Task: estimate the r²SCAN+rVV10 result for triclinic BeHPO₄·5H₂O (space group P1, #1).
Answer: theoretical bandgap 5.86 eV

Task: estimate the HSE06 result for monoclinic Sr₃CdTa₈O₂₄ (space group Pm, #6).
Answer: theoretical bandgap 4.87 eV